We ran HSE06 at r2SCAN's lattice on B on Ga's site next to interstitial H in wurtzite GaN (P63mc) (charge +1, Cs symmetry) and found that its hydrogen–nitrogen bond distance in the defect center is 1.009 Å, its d(H···N) from the defect H to the closest acceptor it faces is 2.385 Å and its mean B–N distance (defect B to 3 N neighbours) is 1.524 Å.
When the H-vacancy pair (H_{i}–Vac_{Al}) in wurtzite aluminum nitride (P6_3mc, #186) (Cs-symmetric defect, net charge -2) is calculated with HSE06 at r2SCAN's lattice, the hydrogen–nitrogen bond distance in the defect center is 1.033 Å and the d(H···N) from the defect H to the closest acceptor it faces is 2.536 Å.
We ran PBEsol at r2SCAN's lattice on the H-N pair (H_{i}–N_{Te}) in cubic zinc telluride (trigonal C_3v center, charge q = 0) and found that its defect bond length d_H-N from a single-k-point calculation in the 64-site supercell is 1.036 Å.
When the H-N pair (H_{i}–N_{O}) in hafnon (hafnium silicate) (defect charge 0, C1 point symmetry) is calculated with RPBE at r2SCAN's lattice, the hydrogen–nitrogen bond distance in the defect center is 1.030 Å and the d(H···O) from the defect H to the closest acceptor it faces is 2.083 Å.
We ran RPBE at r2SCAN's lattice on Ti on Si's site next to interstitial H in β-Si3N4 (P63/m) (charge +1, C1 symmetry) and found that its hydrogen–nitrogen bond distance in the defect center is 1.079 Å and its d(H···N) from the defect H to the closest acceptor it faces is 1.632 Å.